First-principles data

compound, symmetry, case, functional, remark, result
RbAgSnCl6, "P312, No. 149", cell parameters taken from CsAgSnCl6, hybrid DFT (HSE06), -, average nearest-neighbour interatomic distance 2.610 Å; average distance from the Rb site to its 6 nearest neighbors 3.497 Å
ordered Ge0.2Si0.8C, "I-4, No. 82", cell parameters taken from SnSi4C5, DFT (r2SCAN), -, average nearest-neighbour interatomic distance 1.930 Å; average distance from the Ge site to its 4 nearest neighbors 2.015 Å
HfCd, "P4/nmm, No. 129", cell parameters taken from HfAg, DFT (PBEsol), -, average nearest-neighbour interatomic distance 2.874 Å; average distance from the Cd site to its 14 nearest neighbors 3.080 Å
PbGe, "Pmm2, No. 25", cell parameters taken from SnGe, DFT (r2SCAN), -, average nearest-neighbour interatomic distance 2.608 Å; average distance from the Pb site to its 4 nearest neighbors 2.706 Å
ScInSe2, "P6_3/mmc, No. 194", "under biaxial strain of +2% in the (0001) plane, other dimensions fixed", hybrid DFT (HSE06), -, average nearest-neighbour interatomic distance 2.883 Å; minimum first-shell distance around Sc 2.745 Å; distance from Sc to its farthest first-shell neighbor 2.745 Å
ordered InSe0.75S0.25, "R3m, No. 160", "+1% [11-20] uniaxial strain, lateral dimensions fixed", r2SCAN+D3(BJ), -, average nearest-neighbour interatomic distance 2.616 Å; minimum first-shell distance around Se 2.636 Å; distance from Se to its farthest first-shell neighbor 2.642 Å
rhombohedral BaTiO3, -, "+2.25% [11-20] uniaxial strain, lateral dimensions fixed", DFT (r2SCAN), -, average nearest-neighbour interatomic distance 2.044 Å; minimum first-shell distance around O 1.861 Å; distance from O to its farthest first-shell neighbor 2.220 Å
Nb5Si, "Cmmm, No. 65", cell parameters taken from Nb5Ga, DFT (r2SCAN), -, average nearest-neighbour interatomic distance 2.797 Å; average distance from the Si site to its 14 nearest neighbors 2.995 Å
Sc2Rh6B, Fm-3m, on the lattice of Ti2Rh6B, DFT (r2SCAN), -, average nearest-neighbour interatomic distance 2.193 Å; average distance from the Sc site to its 12 nearest neighbors 2.771 Å
Ir2Rh, Immm, on the lattice of Ir2Ni, DFT (r2SCAN), -, average nearest-neighbour interatomic distance 2.615 Å; average distance from the Rh site to its 12 nearest neighbors 2.648 Å
AuPd2Sn, "P3m1, No. 156", cell parameters taken from AuAg2Sn, DFT (PBEsol), -, average nearest-neighbour interatomic distance 2.826 Å; average distance from the Pd site to its 12 nearest neighbors 2.932 Å
NaAlS2, I-42d, on the lattice of AgAlS2, DFT (r2SCAN), -, average nearest-neighbour interatomic distance 2.321 Å; average distance from the Na site to its 4 nearest neighbors 2.610 Å
Zr2CO, "Pmma, No. 51", cell parameters taken from Zr2CN, DFT (r2SCAN), -, average nearest-neighbour interatomic distance 2.293 Å; average distance from the O site to its 6 nearest neighbors 2.355 Å
MgNb2S6, "C2/m, No. 12", cell parameters taken from MgV2S6, DFT (PBEsol), -, average nearest-neighbour interatomic distance 2.276 Å; average distance from the Nb site to its 5 nearest neighbors 2.350 Å
HfAl2Mn3, "P4/mmm, No. 123", "+3.6% shear, axes [100] and [001]", DFT (r2SCAN), -, average nearest-neighbour interatomic distance 2.645 Å; minimum first-shell distance around Hf 2.827 Å; distance from Hf to its farthest first-shell neighbor 3.288 Å
ordered Mg0.75Zn0.25O, "Pmm2, No. 25", "under biaxial strain of +3% in the (001) plane, other dimensions fixed", DFT (r2SCAN), -, average nearest-neighbour interatomic distance 2.032 Å; minimum first-shell distance around Mg 2.026 Å; distance from Mg to its farthest first-shell neighbor 2.173 Å
SrOBr, "C2/m, No. 12", cell parameters taken from CaOBr, HSE06+D3, -, average nearest-neighbour interatomic distance 2.296 Å; average distance from the Sr site to its 4 nearest neighbors 2.520 Å
In2GaAlP4, "Pm, No. 6", "-3% [010] uniaxial strain, lateral dimensions fixed", hybrid DFT (HSE06), -, average nearest-neighbour interatomic distance 2.390 Å; minimum first-shell distance around Al 2.341 Å; distance from Al to its farthest first-shell neighbor 2.417 Å
CuZnGa, "P-62m, No. 189", cell parameters taken from IrZnGa, DFT (r2SCAN), -, average nearest-neighbour interatomic distance 2.569 Å; average distance from the Cu site to its 11 nearest neighbors 2.691 Å
TiPd2, "I4/mmm, No. 139", "+3% [100] uniaxial strain, lateral dimensions fixed", DFT (r2SCAN), -, average nearest-neighbour interatomic distance 2.701 Å; minimum first-shell distance around Pd 2.701 Å; distance from Pd to its farthest first-shell neighbor 3.344 Å
Mg3Zn4O7, "R3m, No. 160", "under biaxial strain of +3% in the (0001) plane, other dimensions fixed", DFT (r2SCAN), -, average nearest-neighbour interatomic distance 2.000 Å; minimum first-shell distance around Mg 2.003 Å; distance from Mg to its farthest first-shell neighbor 2.021 Å
CaPbO3, R-3, on the lattice of CaSnO3, DFT (r2SCAN), -, average nearest-neighbour interatomic distance 2.126 Å; average distance from the Pb site to its 6 nearest neighbors 2.156 Å
cubic AlP, -, "+3.6% [111] uniaxial strain, lateral dimensions fixed", DFT (r2SCAN), -, average nearest-neighbour interatomic distance 2.391 Å; minimum first-shell distance around Al 2.391 Å; distance from Al to its farthest first-shell neighbor 2.430 Å
AlRuAs, "P4/nmm, No. 129", cell parameters taken from MgRuAs, DFT (r2SCAN), -, average nearest-neighbour interatomic distance 2.614 Å; average distance from the Al site to its 10 nearest neighbors 2.810 Å
Ti3SnO8, P-43m, on the lattice of Zr3SnO8, hybrid DFT (HSE06), -, average nearest-neighbour interatomic distance 2.063 Å; average distance from the Ti site to its 8 nearest neighbors 2.204 Å
BaSr3Mg2As4, "Cm, No. 8", "+1.5% [001] uniaxial strain, lateral dimensions fixed", DFT (r2SCAN), -, average nearest-neighbour interatomic distance 2.879 Å; minimum first-shell distance around Ba 3.180 Å; distance from Ba to its farthest first-shell neighbor 3.472 Å
Mo3S3Se2Te, P3m1, "+1.6% uniaxial strain along [1-100], other dimensions held", r2SCAN+D3(BJ), -, average nearest-neighbour interatomic distance 2.484 Å; minimum first-shell distance around S 2.408 Å; distance from S to its farthest first-shell neighbor 2.442 Å
AgCs2AlF6, "Fm-3m, No. 225", cell parameters taken from AgTl2AlF6, hybrid DFT (HSE06), -, average nearest-neighbour interatomic distance 2.132 Å; average distance from the Cs site to its 12 nearest neighbors 3.056 Å
CaSnS2, "P4/mmm, No. 123", -, DFT (PBEsol), -, average nearest-neighbour interatomic distance 2.846 Å; length of lattice vector a 4.028 Å; shortest interatomic distance involving Sn 2.846 Å
wurtzite InSb, P63mc, +3% shear strain between [0001] and [1-100], DFT (r2SCAN), -, average nearest-neighbour interatomic distance 2.831 Å; minimum first-shell distance around Sb 2.829 Å; distance from Sb to its farthest first-shell neighbor 2.847 Å
CuNb2S5O, "P1, No. 1", "+4.5% [010] uniaxial strain, lateral dimensions fixed", DFT (r2SCAN), -, average nearest-neighbour interatomic distance 2.179 Å; distance from O to its farthest first-shell neighbor 2.031 Å
Mo3S4Se2, P3m1, on the lattice of Zr3S4Se2, r2SCAN+rVV10, doubtful: two programs disagree under rVV10, average nearest-neighbour interatomic distance 2.509 Å; average distance from the Mo site to its 6 nearest neighbors 2.531 Å